We ran r2SCAN on Mn$_5$Rh$_4$Pt [No. 166] and found that its crystallographic density D$_x$ is 10.30 g/cm^3, its E$_{hull}$ (compound itself excluded from the hull) is 0 meV/atom, its cohesive energy E$_c$ is 4.86 eV per atom and its electronic density of states at the Fermi level N(E$_F$) is 0.52 per eV per atom. When ordered Sn$_{0.75}$Ge$_{0.25}$ [No. 51] is calculated with r2SCAN, the crystallographic density D$_x$ is 5.55 g/cm^3, the E$_{hull}$ (compound itself excluded from the hull) is 41 meV/atom, the cohesive energy E$_c$ is 3.37 eV per atom and the electronic density of states at the Fermi level N(E$_F$) is 0.04 per eV per atom. When BeMnF6 [Cc] is calculated with r²SCAN+U, the compression modulus is 23 GPa. We ran r2SCAN on Sc$_7$Pd$_3$H$_8$ [No. 123] and found that its magnetization M is 0.00 μB per atom. We ran r2SCAN on Al2SnSi2 [Pmma] and found that its magnetization M is 0.00 μB per atom. We ran r²SCAN+U on Ni$_3$IrO$_6$ [No. 146] and found that its crystallographic density D$_x$ is 7.69 g/cm^3. We ran r2SCAN on Ta$_4$NiH$_5$ [No. 57] and found that its magnetization M is 0.00 μB per atom. We ran r2SCAN on BaZnSnSe4 [Cc] and found that its enthalpy of formation is -1.13 eV per atom. When Pb$_3$S [No. 193] is calculated with r²SCAN+rVV10, the volume per atom is 28.5 Å³ per atom. We ran HSE06 on Li$_2$GeIrO$_6$ [No. 34] and found that its calculated E$_g$ is 1.96 eV. We ran r2SCAN on ScZr2Nb2Mn4Fe4Al2 [I-4] (remark: the magnetic order is undecided) and found that its magnetization M is 0.04 μB per atom. When Cu$_2$Mo$_2$S$_5$ [No. 147] is calculated with r²SCAN+rVV10, the enthalpy of formation is -0.66 eV per atom. We ran r²SCAN+U+rVV10 on Fe$_2$OCl$_4$ [No. 12] and found that its volume per atom is 20.4 Å³ per atom. We ran r²SCAN+DMFT at 600 K with a fixed double counting, paramagnetic on YMn4C4 [I4/m] (double counting: fixed, bands: r2scan, kelvin: 600) and found that its energy gap from paramagnetic DMFT is 0.0 eV, its DMFT quasiparticle mass enhancement m*/m$_b$ is 1.37, its Sommerfeld parameter γ per f.u. in dynamical mean-field theory (DMFT) is 25.0 mJ/(mol K²), its DMFT long-time local moment along one axis in the paramagnetic state, maximum over sites is 0.32 μ_B and its highest DMFT-calculated instantaneous local moment along the quantization axis is 1.90 μ_B. When a (40-1)-oriented surface of Fe$_3$Co$_4$ [No. 12] is calculated with r2SCAN, the surface formation energy is 2.58 J m-2. We ran r2SCAN on Ca3MoO5 [C2/c] and found that its enthalpy of formation is -2.80 eV per atom. When ZnTe [No. 148] is calculated with HSE06, the calculated E$_g$ is 2.59 eV. Experimentally, ZnTe (cubic, F-43m) has a band gap of 2.28 eV (300 K, direct). When the (010) surface of FeAl [P21/m] is calculated with r2SCAN, the surface formation energy is 1.66 J m-2. When a (10-13)-oriented surface of SnGeTe$_3$ [No. 162] is calculated with r²SCAN+rVV10, the surface formation energy is 0.29 J m-2. When Nb$_5$N$_4$ [No. 157] is calculated with r2SCAN, the volume per atom is 11.7 Å³ per atom. When HgBeSe$_2$ [No. 160] is calculated with r²SCAN+rVV10, the crystallographic density D$_x$ is 6.79 g/cm^3, the E$_{hull}$ (compound itself excluded from the hull) is 132 meV/atom and the cohesive energy E$_c$ is 2.97 eV per atom. We ran r2SCAN on VCu$_2$Zn [No. 123] and found that its enthalpy of formation is -0.06 eV per atom. We ran HSE06 on La$_4$CuTi$_2$O$_{11}$ [No. 38] and found that its calculated min. direct gap is 2.82 eV, its crystallographic density D$_x$ is 5.58 g/cm^3 and its E$_{hull}$ (compound itself excluded from the hull) is 150 meV/atom. We ran r2SCAN on Sr$_3$O$_2$(SO$_4$) [No. 141] and found that its crystallographic density D$_x$ is 3.21 g/cm^3, its E$_{hull}$ (compound itself excluded from the hull) is 263 meV/atom and its cohesive energy E$_c$ is 4.92 eV per atom.